Computed values

Formula; Space group; Case; Theory; Remark; Result
amorphous-phase Ta3N5; -; reaction Ta-N + NH3 → Ta-NH2 + H-N of one molecule with one Ta-N bond, at one representative 2.08 Å Ta–N bond, attacked Ta coordinated by 6 N, leaving N by 4 Ta at 99°, 103° and 110° to that bond; PBE0-D3(BJ) on r²SCAN+rVV10 geometries; "a learned potential made the glass; the molecule splits at another bond first; the attacked bond doesn't fully break; the search may have missed a lower form"; calculated E_g(Γ) of the product cell 2.83 eV
amorphous gallium-zinc oxide (1:5 Ga:Zn); -; O atom (neighbours Ga at 1.85 Å (which has 4 O), Zn at 1.91 Å (4 O), Zn at 1.98 Å (4 O), Zn at 2.40 Å (4 O)), pristine, quenched model 5, 1 eV broadening, energies calibrated against the measured ZnO peak; r²SCAN with half a core hole; "such values missed their lab check; a learned potential made the glass"; "O K-edge absorption onset at a cross section of 0.25 Mb 532.42 eV; spectral centroid E_c of the oxygen K-edge absorption in the range 528 to 548 eV 539.17 eV; energy of the 1st of 4 peaks in the oxygen K-edge X-ray absorption spectrum 534.3 eV; E_peak (O K-edge XAS, 2nd of 4 peaks) 537.7 eV; O K-edge absorption peak energy (3rd of 4 peaks) 541.8 eV; O K-edge XAS peak position (4th of 4 peaks) 545.9 eV"
bare (0001)-oriented Ru; -; band of the antisymmetric Mo-Cl stretch of Cl bonded to Mo and Ru (one mode per cell) at the reacting site after the step MoCl3* → MoCl2* + Cl* (earlier: MoCl5 dissociates at its bond to Cl, then the fragment gives Cl to the face), cell covering 1.0 square nanometres; PBEsol; "other bonds also changed, which the equation doesn't show; the product may have lower forms"; mean internuclear distance r of the bonds taking part in the stretch 2.335 Å
hafnon (hafnium silicate); -; substitutional Sb on the Hf site, charge -2, spin 1/2, about D2d symmetry, nucleus: Si with 4 O at 1.61 to 1.63 Å, 3.66 Å from the atom with the most spin, mean of 4 alike; HSE06; "this charge is never the stable one; the isotropic part lacks core polarization"; "²⁹Si principal hyperfine coupling constant (smallest in magnitude) 1.03 MHz; ²⁹Si hyperfine parameter A_2 (principal values ordered by magnitude) 1.59 MHz; ²⁹Si principal hyperfine coupling constant of largest magnitude 1.67 MHz"
clean GaN(10-10) under +1.5% biaxial strain; -; "reaction NH3(g) → NH2* + H* (dissociative adsorption; NH2 goes to the Ga atom and H to the N atom) at two bonded surface atoms (bare Ga and bare N), cell cross-section 1.35 nm² parallel to the surface"; r²SCAN+rVV10; -; "difference in zero-point energy between the transition state and the adsorbed state -0.14 eV; zero-point vibrational contribution to the energy of the activated complex, relative to the separated reactants -0.02 eV; zero-point vibrational contribution to ΔE_ads in the pre-reaction state 0.12 eV; difference in zero-point energy between the product and the separated reactants (product minus reactants) 0.07 eV"
gaseous SiCl3(dmp); -; name: trichloro(3-dimethylaminopropyl)silane; binary-encounter-Bethe (BEB) theory on G0W0 levels//ωB97X-D3(BJ); this method missed its lab check; peak total electron-impact ionisation cross-section 30.0 Å²
zinc-blende boron nitride; -; substitutional C on the N site next to substitutional S on the N site, charge +1, spin 1/2, about Cs symmetry, nucleus: S with 4 B at 1.79 to 1.81 Å, part of the defect, 2.5 Å from the atom with the most spin; HSE06; the isotropic part lacks core polarization; "isotropic ³³S hyperfine constant 29.5 MHz; dipolar part T of the ³³S hyperfine tensor (A∥ = A_iso + 2T) 12.7 MHz"
distorted, bare (100) slab of cubic TaN; -; "N atom (bonded to 2 C and Ta, and to Ta of the surface; N-C 1.47 Å, N-Ta 2.27 Å, N-surface Ta 2.33 Å) of intact adsorbed Ta(NMe2)5, surface coverage 0.65 nm⁻²"; RPBE ΔSCF on r²SCAN+rVV10 geometries; "not checked against measurements; the thin slab distorts; the surface is metastable, as it has a lower form; partly dissociated, with a bond stretched by over 18%; the slab is probably too thin, so it may be 0.4 eV off"; core-level N 1s binding-energy shift (relative to N bonded to 2 C and Ta in gaseous Ta(NMe2)5, a mean over 5 such atoms, after adding the adsorbate-free surface's work function) -0.42 eV
amorphous In-Ga-Zn oxide (In:Ga:Zn = 1:4:1); -; "O atom (neighbours Ga at 1.78 Å (which has 3 O), Zn at 1.94 Å (5 O), Zn at 2.03 Å (5 O); 3.08 Å from the defect) at an O vacancy holding one H (charge 0; as H on metal; the missing O was bonded to 1 In and 2 Ga; nearest metals Ga at 1.7 Å, In at 2.2 Å, Ga at 2.9 Å, Ga at 3.2 Å and Ga at 3.6 Å)"; r2SCAN; "a learned potential made the glass; it may ionize in a larger cell; this form is never the stable one in HSE06"; "N_s↑ − N_s↓ in the atom's PAW sphere 0.005 electrons; atomic p spin population (PAW sphere) 0.080 electrons"
Cr at the Σ13 (510)[001] symmetric tilt grain boundary in bcc Mo; -; one solute atom per 0.76 nm²; r2SCAN; only its sign was checked against measurements; "Rice-Wang ΔW_sep per solute, most favorable free-surface site on either side of the fracture (< 0 embrittling) -0.60 eV; change in work of separation per unit area (solute at its most stable site on either fracture surface) -0.13 J m⁻²"
second transition state in the aqueous cleavage of the Si-Si bond of Si(SiH3)(OH)2-SiH3 (a cluster model of silicon) by F⁻; -; "6 further explicit waters, etchant at 1 mol/L, associative path; at this point: Si-Si breaks"; B3LYP-D4/C-PCM; -; "Si-Si bond distance (bond to the leaving group) 3.190 Å; unsigned wavenumber of the imaginary mode 47 cm^-1"
ZnTe (zinc telluride); -; H interstitial, net magnetization 1 μB (q = 0), 0 μB (q = -1); DD-r²SCAN; "one charge is never the lowest (negative U); such values missed their lab check"; Franck-Condon photoionization energy for hole release from charge 0 2.49 eV
theta-alumina; No. 12; substitutional Hf on the Al site next to an O vacancy, charge state 0, S = 1/2, at the Al site coordinated by 6 O (average distance 1.93 Å) and the O site coordinated by 3 Al (average distance 1.79 Å), approximately Cs symmetry; PBEsol on HSE06 geometries; -; "total spin-up minus spin-down population of the Al atoms 0.30 electrons; total spin-up minus spin-down population of the Hf atoms 0.44 electrons; total spin-up minus spin-down population of the O atoms 0.26 electrons"
unimolecular gas-phase decomposition of Pt(CO)3(NH3) to Pt(CO)2(NH3) + CO; -; -; CCSD(T)//ωB97X-D3(BJ); not checked against measurements; bond dissociation energy (BDE) at 0 K 0.60 eV
HfZrO4; Pc; C on O's site next to interstitial H, on the O site with 2 Hf + 2 Zr neighbours at a mean 2.19 Å, net spin 1 μB at charge -2 and 0 μB at charge -3, in a metastable form at charge -2; DD-r²SCAN; "one charge is never the lowest (negative U); such values missed their lab check"; "vertical photoluminescence energy for electron capture at charge -2 1.92 eV; vertical photoionisation energy for electron release from charge state -3 3.91 eV"
a-Si3N4 surface (4.3 NH2 nm⁻², 4.3 NH nm⁻²); -; "band of the antisymmetric N-H stretch of NH2 bonded to Si (the higher in wavenumber of 2 such; one mode per cell) at the reacting site before the step N-H* + Hf(NMe2)4 → N-Hf(NMe2)3* + HNMe2, cell covering 1.2 square nanometres"; r²SCAN+rVV10; one small patch, and a learned potential made the glass; "mean internuclear distance r of the bonds taking part in the stretch 1.011 Å; Cartesian interatomic force constant along the bond 41.9 eV/Å²"
transition state in the aqueous cleavage of the Ta-N bond of TaO(OH)2-NHTaO(OH)2 (a cluster model of the oxidised surface of a nitride of Ta) by water; -; "3 further explicit waters, in pure water, hydrolysis; at this point: Ta-N breaks"; B3LYP-D4/C-PCM; -; unsigned wavenumber of the imaginary mode 56 cm^-1
step in which adsorbed Si3H8 and adsorbed F react to give adsorbed SiH3SiH2SiH2 and adsorbed HF on Si/Ti-terminated Ti5Si3(0001); -; -; rev-vdW-DF2; "this method missed its lab check; the program warned about an electronic state; a much lower path may exist; only an estimate, as no saddle converged"; activation energy E_a (reference: reactants adsorbed separately) 2.34 eV
monolayer H-terminated Si(111) (one H per top Si atom) after adsorbing 1.7 HCl molecules per nm²; -; simulation cell with a 1.15 nm² cross-section parallel to the surface; r²SCAN+rVV10; a rebuilt layer, which a real surface needn't reach; average Bader atomic charge before the modification, for lifted surface Si bonded to 2 of the added Cl 0.67 e
MgO (magnesium oxide); -; substitutional Ti on the Mg site, charge state +1, 1 unpaired electron; PBEsol (partly with r²SCAN force constants) + T-matrix; "not checked against measurements; the defect's scattering is probably a little low; a charged defect's resonance can depend on the cell's size; leaves out scattering by the defect's spin or reorientation; sensitive to a small gap between the defect's levels"; lowest phonon resonance frequency (sharp or broad resonance) in the scattering phase shifts 11 THz
an NbOI2-type monolayer of NbOCl2; -; at -2% biaxial strain, relaxed from a polar start; HSE06 on r²SCAN+rVV10 geometries; "not checked against measurements; it has no polar well"; "VBM energy at S with the top-side vacuum level set to zero -6.792 eV; conduction band edge at Y with respect to the vacuum level above the slab -5.015 eV"
W(C6H6)2 on the (110) surface of tungsten; -; -; rev-vdW-DF2; this method missed its lab check on binding energies; Gibbs free energy change on adsorption (harmonic) at 400 °C and 10 Pa -0.25 eV
initial complex formed between PtF6 and N2H4 in the gas phase before protolytic cleavage to Pt(NH2NH)F5 and HF; -; spin multiplicity 3; ωB97M-V//ωB97X-D3(BJ); "not checked against measurements; strong spin-orbit coupling is left out"; enthalpy at 298 K with respect to the infinitely separated reactants -352.7 kJ mol⁻¹
aqueous-phase rupture of the Si–H bond of SiF3-H by the OH⁻ anion, with the N(CH3)4⁺ cation; -; explicit solvation by 3 extra waters, 1 molar etchant in preassociated form, associative channel; r²SCAN-D4/SMD//B3LYP-D4; "this method missed its lab check; another path, with a much lower barrier, may be taken instead"; "maximum Gibbs energy rise from the reactants or any minimum to a later transition state at 25 °C 81.1 kJ mol⁻¹; base-10 logarithm of the per-bond Eyring rate in s⁻¹ at 25 °C and a pre-associated etchant concentration of 1 mol L⁻¹ -1.4"